DFT results

Calculations on ZnHfAs2 (R-3m) with DFT-PBEsol yield a lowest zone-center optical phonon frequency (negative if imaginary) of 67.60 cm^-1. Calculations on SnZnSe2 (#160) (4 GPa) with vdW-DF2 yield a lowest zone-center optical phonon frequency (negative if imaginary) of 31.51 cm^-1. With DFT-PBEsol, we obtain for PbZn4SSe4 (#160) (with the lattice vectors of CdZn4SSe4) a lowest zone-center optical phonon frequency (negative if imaginary) of -29.72 cm^-1. Calculations on Ti3Mo5 (#229) with PET-OMat-S (machine-learned potential) yield a lowest zone-center optical phonon frequency (negative if imaginary) of 146.7 cm^-1.